Calculated properties

[r2SCAN meta-GGA] O vacancy in the interfacial region of orthorhombic Hf₀.₅Zr₀.₅O₂(100) on amorphous SiO₂, located 0.3 Å inside the orthorhombic Hf₀.₅Zr₀.₅O₂ layer from interface 2 (remark: one site in one model; a metastable level in HSE06; the defect moves or rebonds away from this site; the same calculation in HSE06 missed its lab check): transition level above valence band of orthorhombic Hf0.5Zr0.5O2 (+2/+1) = 3.66 eV, transition level above valence band of orthorhombic Hf0.5Zr0.5O2 (+1/0) = 2.43 eV